Computed values

[ωB97M-V//ωB97X-D3(BJ)] gas-phase silylation Pt(CH3)2(cod) + Si2H6 → Pt(SiH3)(CH3)(cod) + SiH3CH3, cod: 1,5-cyclooctadiene (remark: not checked against measurements): reaction enthalpy at 298 K = -98.2 kJ/mol, Gibbs energy of reaction at 100 °C and 1 bar = -101.5 kJ/mol, Gibbs energy of reaction at 200 °C and 1 bar = -101.9 kJ/mol, Gibbs energy of reaction at 300 °C and 1 bar = -102.2 kJ/mol, Gibbs energy of reaction at 400 °C and 1 bar = -102.4 kJ/mol
[ωB97M(2)//PBE0-D3(BJ)] gas-phase reaction SnH3(hmds) → SnH2 + SiMe3(NHSiMe3), hmds: bis(trimethylsilyl)amido (remark: not checked against measurements): reaction enthalpy at 298 K = 87.5 kJ/mol
[ωB97M-V//ωB97X-D3(BJ)] the gas-phase abstraction YCl3 + SiH3 → YCl2 + SiH3Cl (remark: this method missed its lab check on transition metals' reaction enthalpies): reaction enthalpy at 298 K = 55.0 kJ/mol, Gibbs energy of reaction at 100 °C and 1 bar = 53.6 kJ/mol, Gibbs energy of reaction at 200 °C and 1 bar = 52.8 kJ/mol, Gibbs energy of reaction at 300 °C and 1 bar = 52.0 kJ/mol, Gibbs energy of reaction at 400 °C and 1 bar = 51.2 kJ/mol
[PW6B95-D3(BJ)//ωB97X-D3(BJ)] gas-phase reaction WCl5 + Si(O)(OSiH3)2 → W(OSiCl(OSiH3)2)Cl4, second reactant: a molecular model of a silanone, which is an Si=O; surface modeled: silica (remark: not checked against measurements; strong spin-orbit coupling is left out): reaction enthalpy at 298 K = -326.6 kJ/mol
[ωB97M-V//PBE0-D3(BJ)] gas-phase reaction AlHBr2 → AlBr + HBr (remark: this method missed its lab check): reaction enthalpy at 298 K = 201.1 kJ/mol
[ωB97M-V//PBE0-D3(BJ)] the gas-phase reaction Al(CH3)Cl2 → AlCl2 + CH3 (remark: not checked against measurements): reaction enthalpy at 298 K = 359.0 kJ/mol
[CCSD(T)//PBE0-D3(BJ)] the gas-phase reaction SeI2 + NH3 → SeI(NH2) + HI (remark: not checked against measurements): reaction enthalpy at 298 K = 66.0 kJ/mol
[ωB97M-V//PBE0-D3(BJ)] the gas-phase reaction Rh(iPr-amd)3 + H2 → RhH(iPr-amd)2 + HiPr-amd, iPr-amd: N,N'-diisopropylacetamidinato (remark: not checked against measurements): reaction enthalpy at 298 K = 67.4 kJ/mol, Gibbs energy of reaction at 298 K and 1 bar = 25 kJ/mol, Gibbs energy of reaction at 500 K and 1 bar = -3 kJ/mol, Gibbs energy of reaction at 700 K and 1 bar = -29 kJ/mol
[ωB97M-V//PBE0-D3(BJ)] gas-phase reaction MoOCl4 + NH3 → MoOCl3(NH2) + HCl (remark: not checked against measurements): reaction enthalpy at 298 K = 18.5 kJ/mol, Gibbs energy of reaction at 298 K and 1 bar = 14 kJ/mol, Gibbs energy of reaction at 500 K and 1 bar = 10 kJ/mol, Gibbs energy of reaction at 700 K and 1 bar = 7 kJ/mol
[CCSD(T)//ωB97X-D3(BJ)] exchange reaction Ni(CH2CHCH2)2(g) + AlCl3(g) → Ni(CH2CHCH2)Cl(g) + Al(CH2CHCH2)Cl2(g) (remark: not checked against measurements; a large T1 diagnostic): reaction enthalpy at 298 K = 118.9 kJ/mol
[CCSD(T)//PBE0-D3(BJ)] gas-phase reaction HfCl3(NHiPr) → HfHCl3 + HN=CMe2 (remark: not checked against measurements): reaction enthalpy at 298 K = 217.6 kJ/mol
[ωB97M-V//PBE0-D3(BJ)] gas-phase reaction RuF3 + NH3 → RuF2(NH2) + HF (remark: not checked against measurements; unsure, as CCSD(T) disagrees; a ground state's spin is unsure): reaction enthalpy at 298 K = -14.8 kJ/mol, Gibbs energy of reaction at 298 K and 1 bar = -8 kJ/mol, Gibbs energy of reaction at 500 K and 1 bar = -4 kJ/mol, Gibbs energy of reaction at 700 K and 1 bar = -1 kJ/mol
[rev-vdW-DF2//PBE0-D3(BJ)] gas-phase reaction RhF5 → RhF4 + F (remark: not checked against measurements): reaction enthalpy at 298 K = 218.1 kJ/mol
[rev-vdW-DF2//PBE0-D3(BJ)] gas-phase reaction Ti(CH3CH(CH3)O)4 → Ti(CH3CH(CH3)O)3 + CH3CH(CH3)O (remark: not checked against measurements): reaction enthalpy at 298 K = 414.6 kJ/mol
[ωB97M-V//ωB97X-D3(BJ)] exchange reaction IrF6(g) + SiH2I2(g) → IrF5I(g) + SiH2FI(g) (remark: not checked against measurements; strong spin-orbit coupling is left out): reaction enthalpy at 298 K = -130.0 kJ/mol, Gibbs energy of reaction at 100 °C and 1 bar = -143.2 kJ/mol, Gibbs energy of reaction at 200 °C and 1 bar = -146.6 kJ/mol, Gibbs energy of reaction at 300 °C and 1 bar = -150.0 kJ/mol, Gibbs energy of reaction at 400 °C and 1 bar = -153.5 kJ/mol
[ωB97M-V//PBE0-D3(BJ)] gas-phase reaction cyclo[C(CH3)(SiI3)CHCHCHCH] → cyclo[C(CH3)(SiI2)CHCHCHCH] + I (remark: not checked against measurements): reaction enthalpy at 298 K = 285.6 kJ/mol